α-quartz SiO2(0001) with Si–O–Si bridges closing the surface and no hydroxyls, C atom (in C9H24HfN3; bonded to 2 H, N and C; one of 3 alike) of the adsorbed product of the step Hf(NEtMe)4 → Hf(NEtMe)3* + NEtMe*, adsorbed at a surface density of 0.70 × 10¹⁴ per cm² by PBEsol ΔSCF on r2SCAN+rVV10 geometries (remark: not checked against measurements; the product may have lower forms) => C 1s XPS peak shift in binding energy, referenced to C with bonds to 2 H, N and C in Hf(NEtMe)4 vapour 0.09 eV
additional boron atom in the amorphous Ta39Al14N47 matrix, inserted into the largest voids, then relaxed, average over sites by r2SCAN (remark: not checked against measurements; a learned potential made the glass) => E_sol (ref. bulk B) 0.85 eV